Calculated properties

With GGA-PBEsol, we obtain for hexagonal MnPt3 (space group P63/mmc, hexagonal) an elastic constant C33 of 368.2 GPa, an elastic constant C44 of 57.82 GPa, a Poisson's ratio (Hill average) of 0.341, a longitudinal speed of sound in a polycrystal of 4.353 km/s, a transverse speed of sound in a polycrystal of 2.140 km/s and an elastic Debye temperature of 292.8 K.